Formula, Symmetry, Functional, D_calc [g cm⁻³], Mean nearest-neighbour distance [Å], Cell length a [Å], Unit cell dimension c [Å], Mean distance d_avg of the 12 nearest atoms from the Ru site [Å]
trigonal Al₉Mo₂Ru, P312, DFT-r2SCAN, 4.981, 2.701, 4.836, 8.820, 2.731